At the rev-vdW-DF2 level, the band of the symmetric C-H stretch of CH3 bonded to O (2 modes per cell) at the reacting site after the step O-Hf(OMe)3* + H2O → O-Hf(OH)(OMe)2* + MeOH (earlier: Hf(OMe)4 monomer binds at O-H and loses OMe as MeOH) on hydroxylated α-cristobalite SiO2(101) (single silanols, 4.9 OH/nm²) (1.6 nm² supercell) (remark: not checked against measurements; the product may have lower forms) shows an integrated IR absorption intensity per cell, polarised along the surface normal of 57 km/mol.
According to r2SCAN+rVV10, the reaction C2H5* + H* → C2H6(g) (recombinative desorption) at an adatom and the nearest rest atom (N-C2H5 and Al-H) on otherwise H-terminated AlN(0001)-(2×2) with N adatoms (surface cell area 1.00 nm²) has a zero-point energy difference between transition state and initial state of -0.21 eV and a ΔE_ZPE of the reaction, with the products at infinite separation of 0.04 eV.